Crystal; Space group; Case; Functional; Remark; Result; expt.
WMn2Zn; P4/mmm; -; PBEsol+SOC; -; "D(E) averaged from about 0.2 eV below to about 0.2 eV above EF 0.926 states/eV per atom; maximum local spin moment 1.093 Bohr magnetons; maximum absolute m_orb over all atomic sites 0.042 Bohr magnetons"; -
TiVPtS6; Cm; -1% biaxial strain in the (010) plane; PBEsol+DMFT; -; theoretical bandgap energy 0.0 eV; -
beta-InSe; -; -; LDA; -; lowest zone-center optical phonon frequency (negative if imaginary) 22.77 cm^-1; -
TiCoGe; P-62m; uniaxially strained by -0.8% along [0001]; PBEsol; -; total magnetic moment per atom 0.1 μB/atom; -
MnSe; P-3m1; biaxial ε∥ = -1%, (0001) plane; mTASK; -; total magnetic moment per atom 0.0 μB/atom; -
ZrNbNi12Sb2; I4/mmm; -; PBEsol; -; average volume per atom 12 A^3/atom; -
Ga2AlP3; Cm; under 3 GPa pressure; HSE06@PBE; -; theoretical bandgap energy 2.2 eV; -
Zr3PdNiCuAl3; P-6; -; PBEsol+DMFT; -; "largest paramagnetic-state d-shell local moment at long times 0.003 Bohr magnetons; largest instantaneous d-shell magnetic moment 1.000 Bohr magnetons; QP mass enhancement 1.017"; -
In2GaAlN4; Amm2; uniaxially strained by +1% along [100]; LDA; -; theoretical bandgap energy 0.7 eV; -
AgAlGeO4; I-4; under biaxial strain of +2.4% in the (001) plane, other dimensions fixed; CHGNet 0.3.0 (machine-learned potential); -; "elastic strain energy 5.773 meV per atom; avg. in-plane stress (+ = tension) 2.499 GPa"; -
BaNiGe3; I4mm; -; r2SCAN; -; E_f -0.4 eV per atom; -
LaYSc2O6; P4/mmm; -; WC; -; theoretical bandgap energy 2.5 eV; -
Cs2ReF6; P-3m1; -0.75% biaxial strain in the (0001) plane; r2SCAN; -; average volume per atom 19 A^3/atom; -
MnTcF6; Fm-3m; antiferromagnetic order between adjacent (001) planes; WC; -; total magnetic moment per atom 0.0 μB/atom; -
ScCu4P2; P4_2/mnm; -; r2SCAN; -; D(E) averaged from about 0.4 eV below to about 0.4 eV above EF 0.267 states/eV per atom; -
SrMoNO2; P4/mmm; -; r2SCAN; -; D(E) averaged from about 0.2 eV below to about 0.2 eV above EF 0.219 states/eV per atom; -
SrPd3Cu2; P6/mmm; in the unit cell of SrPd3Au2; LDA+SOC; -; D(E) averaged from about 0.2 eV below to about 0.2 eV above EF 0.408 states/eV per atom; -
Pt5PdZn4; P4/mmm; -; LDA; -; D(E) averaged from about 0.2 eV below to about 0.2 eV above EF 0.418 states/eV per atom; -
BiGe6As; R3m; -; PET-OMat-S (machine-learned potential); without LO-TO splitting; ω_max(Γ) 153 cm^-1; -
CsTiI3; P6_3/mmc; biaxial ε∥ = -1%, (10-10) plane; LDA; -; total magnetic moment per atom 0.3 μB/atom; -
CaPdP; P63/mmc; -1% biaxial strain in the (10-10) plane; WC; -; theoretical bandgap energy 0.0 eV; -
87R-SiC; -; biaxial ε∥ = +0.8%, (0001) plane; HSE06; -; "unit-cell parameter a 3.098 Å; unit cell dimension c 218.3 Å; mass per unit volume 3.192 g/cm3; ⟨dNN⟩ 1.889 Å; shortest center-to-vertex distance in the Si coordination polyhedron 1.886 Å; distance from silicon to the furthest atom in its first coordination sphere 1.895 Å"; "unstrained SiC (6H, P63mc): density 3.21 g/cm³ (calculated from cell, X-ray); unstrained SiC (87R, R3m): a = 3.073, c = 218.657 Å (hexagonal axes)"
CuNiSn; P-62m; in the unit cell of PdNiSn; r2SCAN+rVV10; -; theoretical bandgap energy 0.0 eV; -
La2O2Cl5; Cmmm; -; HSE06; -; D(E) averaged from about 0.2 eV below to about 0.2 eV above EF 0.203 states/eV per atom; -